{"formula": "(010)-oriented AcCN2F surface", "sg": "P21/m", "case": "8.2 Å film", "xc": "r2SCAN+SOC", "ionization potential [eV]": 4.9}
{"formula": "La6Ge2Te3S", "sg": "P-1", "xc": "PBEsol", "density of states within about 0.4 eV of the Fermi energy [states/eV per atom]": 0.397}
{"formula": "(100)-oriented Cd5S3Te2 surface", "sg": "Imm2", "case": "8.6 Å film", "xc": "LDA", "remark": "doubtful: it includes the strain energy of another functional's geometry", "specific surface energy [J m⁻²]": 0.4}
{"formula": "TiTaFeCo intermetallic", "sg": "F-43m", "case": "neutral Ta(Fe) center, 32-atom cell", "xc": "r2SCAN", "remark": "doubtful", "M_tot per cell [μB]": 12.73}
{"formula": "CaZnSi", "sg": "P63/mmc", "case": "(11-20) surface, 4.2 Å film", "xc": "r2SCAN+rVV10", "EA [eV]": 3.1}
{"formula": "Pd5Sn intermetallic", "sg": "Cmmm", "xc": "r2SCAN", "formation enthalpy [eV/atom]": -0.4}
{"formula": "Co5Pt3Pd2", "sg": "P4/mmm", "xc": "r2SCAN+rVV10", "density of states within about 0.4 eV of the Fermi energy [states/eV per atom]": 0.843, "spin polarization near the Fermi level [%]": -66.48, "maximum spin magnetic moment on a single atom [μB]": 2.164}
{"formula": "Co3Pt2NiSi3", "sg": "P3m1", "case": "(11-20) surface, 3.8 Å film", "xc": "r2SCAN", "density of states within about 0.2 eV of the Fermi energy [states/eV per atom]": 0.357, "spin polarization near the Fermi level [%]": 6.74, "maximum spin magnetic moment on a single atom [μB]": 1.800}
{"formula": "Rb2TaF2Br4", "sg": "C2/m", "case": "Te(Br) center (site 2 of 2), 1 in 16", "xc": "HSE06", "energy of substitution [eV]": 1.0}
{"formula": "beta-Si3N4", "sg": "P63/m", "case": "Nb substituting for Si, 4.17% Nb", "xc": "r2SCAN", "remark": "doubtful: differences from other cells or methods may come from unequal k-meshes, smearings or other settings", "maximum spin magnetic moment on a single atom [μB]": 0.460}
{"formula": "ScAl2 intermetallic", "sg": "P6/mmm", "case": "(11-20) facet, 11.1 Å film", "xc": "mBEEF", "work function [eV]": 4.4}
{"formula": "CaPtP (calcium platinum phosphide)", "sg": "Pmc21", "case": "neutral V(P) center (site 2 of 2), 24-atom cell", "xc": "HSE06", "theoretical energy gap between occupied and unoccupied states [eV]": 0.000}